Computed values

Crystal; Space group; System; Theory; Result; lab value
RuZn6; Fm-3m, No. 225; substitutional Cu impurity at the Zn site, substituted fraction x = 1/24; r²SCAN+SOC; mean density of states in a window of roughly ±0.4 eV centred on EF 0.324 states/eV per atom; -
MnNi3; P63/mmc; -; r²SCAN+rVV10; "mean density of states in a window of roughly ±0.4 eV centred on EF 0.680 states/eV per atom; degree of spin polarisation around EF -44.99 %; maximum spin magnetic moment on a single atom 3.639 μ_B"; MnNi3 (Pm-3m): ordered moment = 3.18 μB (for Mn, ordered alloy, average Mn moment)